Q: What does PBE0@PBE give for a cubic caesium hexafluoroaluminate(1 1 0) slab (Fm-3m) (9.8 Å film)?
A: The theoretical electronic band gap is 7.58 eV.

Experiment gives Al0.25Ga0.25In0.5P (alloy, F-43m) a band gap of 2.25 eV (disordered alloy, at direct-indirect crossover composition).
Task: estimate the PBEsol+D3 result for In2GaAlP4 (Cm).
Answer: theoretical electronic band gap 1.30 eV

Experimentally, bulk ZnSe0.5Te0.5 (alloy, F-43m) has a band gap of 2.12 eV.
Q: What does HSE06 give for the (11-20) surface of Zn2SeTe (P3m1) (4.1 Å film)?
A: The theoretical electronic band gap is 3.66 eV.

Q: What does PBE0@PBE give for a two-dimensional structure of rhombohedral ordered In0.5Ga0.5Se (R3m) (4 layers)?
A: The theoretical electronic band gap is 1.69 eV.